PBE run on hafnium niobium carbide HfNbC2 (P-6m2) (remark: without LO-TO splitting) finished: highest phonon wavenumber at q = 0 (without LO–TO splitting) = 670 cm⁻¹
SevenNet-l3i5 (machine-learned potential) run on Co-Cu compound Co3Cu2 (C2/m) (remark: without LO-TO splitting) finished: highest phonon wavenumber at q = 0 (without LO–TO splitting) = 266 cm⁻¹
PET-OMat-S (machine-learned potential) run on Co-Cu-Al compound CoCuAl (F-43m) (remark: without LO-TO splitting) finished: highest phonon wavenumber at q = 0 (without LO–TO splitting) = 299 cm⁻¹
MACE-MPA-0 (machine-learned potential) run on ordered W0.5Mo0.5Si2 (Cmmm) (remark: without LO-TO splitting) finished: highest phonon wavenumber at q = 0 (without LO–TO splitting) = 394 cm⁻¹
PBE run on CdHgZnS3 (Cm) (remark: without LO-TO splitting) finished: highest phonon wavenumber at q = 0 (without LO–TO splitting) = 295 cm⁻¹
MACE-MPA-0 (machine-learned potential) run on IrNi2Cu (Pmmm) (remark: without LO-TO splitting) finished: highest phonon wavenumber at q = 0 (without LO–TO splitting) = 227 cm⁻¹
SevenNet-0 (machine-learned potential) run on Si2P2S (Cmc2_1) (remark: without LO-TO splitting) finished: highest phonon wavenumber at q = 0 (without LO–TO splitting) = 428 cm⁻¹
PBEsol run on sodium cadmium tin telluride Na2CdSnTe4 (I-42m) (remark: without LO-TO splitting) finished: highest phonon wavenumber at q = 0 (without LO–TO splitting) = 190 cm⁻¹